neutral Ar atom interacting with a neutral Tc atom in vacuum, lowest-energy state found, classical scattering from the repulsive branch, as a function of c.m. collision energy | scalar-relativistic r2SCAN (remark: not checked against measurements) | diffusion cross section at 100 eV: 3.96 Å² | diffusion cross section at 300 eV: 2.42 Å² | diffusion cross section at 1000 eV: 1.26 Å² | diffusion cross section at 3000 eV: 0.613 Å²
neutral Al atom interacting with a neutral Rh atom in vacuum, lowest-energy state found, classical scattering from the repulsive branch, as a function of c.m. collision energy | scalar-relativistic Hartree-Fock (remark: not checked against measurements) | diffusion cross section at 100 eV: 3.62 Å² | diffusion cross section at 300 eV: 2.19 Å² | diffusion cross section at 1000 eV: 1.09 Å² | diffusion cross section at 3000 eV: 0.522 Å²
an isolated pair of neutral C and I atoms, lowest electronic state found, classical scattering by the repulsive part of the potential, by centre-of-mass energy | scalar-relativistic MP2 (remark: not checked against measurements) | diffusion cross section at 100 eV: 3.08 Å² | diffusion cross section at 300 eV: 1.72 Å² | diffusion cross section at 1000 eV: 0.804 Å² | diffusion cross section at 3000 eV: 0.345 Å²
an isolated pair of neutral C and Ti atoms, lowest electronic state found, classical scattering by the repulsive part of the potential, by centre-of-mass energy | scalar-relativistic LDA (remark: not checked against measurements) | diffusion cross section at 100 eV: 1.85 Å² | diffusion cross section at 300 eV: 1.08 Å² | diffusion cross section at 1000 eV: 0.471 Å² | diffusion cross section at 3000 eV: 0.187 Å²
neutral Mn atom interacting with a neutral Ag atom in vacuum, lowest-energy state found, classical scattering from the repulsive branch, as a function of c.m. collision energy | scalar-relativistic LDA (remark: not checked against measurements) | diffusion cross section at 100 eV: 4.02 Å² | diffusion cross section at 300 eV: 2.49 Å² | diffusion cross section at 1000 eV: 1.38 Å² | diffusion cross section at 3000 eV: 0.742 Å²
neutral Ne atom interacting with a neutral Ba atom in vacuum, lowest-energy state found, classical scattering from the repulsive branch, as a function of c.m. collision energy | scalar-relativistic PBE0 (remark: not checked against measurements; the basis may hold a barely bound electron too tightly) | diffusion cross section at 3000 eV: 0.498 Å²
neutral Pt atom interacting with a neutral Bi atom in vacuum, lowest-energy state found, classical scattering from the repulsive branch, as a function of c.m. collision energy | scalar-relativistic r2SCAN (remark: not checked against measurements) | diffusion cross section at 100 eV: 6.14 Å² | diffusion cross section at 300 eV: 4.13 Å² | diffusion cross section at 1000 eV: 2.44 Å² | diffusion cross section at 3000 eV: 1.41 Å²
neutral W atom interacting with a neutral Re atom in vacuum, lowest-energy state found, classical scattering from the repulsive branch, as a function of c.m. collision energy | scalar-relativistic ωB97M-V (remark: not checked against measurements) | diffusion cross section at 100 eV: 4.96 Å² | diffusion cross section at 300 eV: 3.46 Å² | diffusion cross section at 1000 eV: 2.13 Å² | diffusion cross section at 3000 eV: 1.27 Å²
neutral C atom interacting with a neutral Pb atom in vacuum, lowest-energy state found, classical scattering from the repulsive branch, as a function of c.m. collision energy | scalar-relativistic PBE0 (remark: not checked against measurements) | diffusion cross section at 100 eV: 2.98 Å² | diffusion cross section at 300 eV: 1.76 Å² | diffusion cross section at 1000 eV: 0.882 Å² | diffusion cross section at 3000 eV: 0.409 Å²
neutral Li atom interacting with a neutral Pd atom in vacuum, lowest-energy state found, classical scattering from the repulsive branch, as a function of c.m. collision energy | scalar-relativistic MP2 (remark: not checked against measurements) | diffusion cross section at 100 eV: 1.91 Å² | diffusion cross section at 300 eV: 1.02 Å² | diffusion cross section at 1000 eV: 0.449 Å² | diffusion cross section at 3000 eV: 0.179 Å²
neutral Zn atom interacting with a neutral Hg atom in vacuum, lowest-energy state found, classical scattering from the repulsive branch, as a function of c.m. collision energy | scalar-relativistic Hartree-Fock (remark: not checked against measurements) | diffusion cross section at 100 eV: 4.81 Å² | diffusion cross section at 300 eV: 3.08 Å² | diffusion cross section at 1000 eV: 1.71 Å² | diffusion cross section at 3000 eV: 0.956 Å²
neutral Fe atom interacting with a neutral Ag atom in vacuum, lowest-energy state found, classical scattering from the repulsive branch, as a function of c.m. collision energy | scalar-relativistic CCSD(T) (remark: not checked against measurements; less sure, as one determinant describes the pair poorly) | diffusion cross section at 100 eV: 4.10 Å² | diffusion cross section at 300 eV: 2.52 Å² | diffusion cross section at 1000 eV: 1.39 Å² | diffusion cross section at 3000 eV: 0.755 Å²
neutral Zr atom interacting with a neutral Lu atom in vacuum, lowest-energy state found, classical scattering from the repulsive branch, as a function of c.m. collision energy | scalar-relativistic LDA (remark: not checked against measurements) | diffusion cross section at 100 eV: 4.80 Å² | diffusion cross section at 300 eV: 3.15 Å² | diffusion cross section at 1000 eV: 1.82 Å² | diffusion cross section at 3000 eV: 1.02 Å²
an isolated pair of neutral P and Te atoms, lowest electronic state found, classical scattering by the repulsive part of the potential, by centre-of-mass energy | scalar-relativistic CCSD(T) (remark: not checked against measurements) | diffusion cross section at 100 eV: 4.36 Å² | diffusion cross section at 300 eV: 2.55 Å² | diffusion cross section at 1000 eV: 1.31 Å²
neutral Ne atom interacting with a neutral Sb atom in vacuum, lowest-energy state found, classical scattering from the repulsive branch, as a function of c.m. collision energy | scalar-relativistic MP2 (remark: not checked against measurements) | diffusion cross section at 100 eV: 3.46 Å² | diffusion cross section at 300 eV: 2.09 Å² | diffusion cross section at 1000 eV: 1.02 Å² | diffusion cross section at 3000 eV: 0.478 Å²
neutral Au atom interacting with a neutral Bi atom in vacuum, lowest-energy state found, classical scattering from the repulsive branch, as a function of c.m. collision energy | scalar-relativistic LDA (remark: not checked against measurements) | diffusion cross section at 100 eV: 6.16 Å² | diffusion cross section at 300 eV: 4.16 Å² | diffusion cross section at 1000 eV: 2.46 Å² | diffusion cross section at 3000 eV: 1.42 Å²
neutral Sb atom interacting with a neutral Cs atom in vacuum, lowest-energy state found, classical scattering from the repulsive branch, as a function of c.m. collision energy | scalar-relativistic CCSD(T) (remark: not checked against measurements) | diffusion cross section at 100 eV: 6.31 Å² | diffusion cross section at 300 eV: 3.91 Å² | diffusion cross section at 1000 eV: 2.17 Å² | diffusion cross section at 3000 eV: 1.15 Å²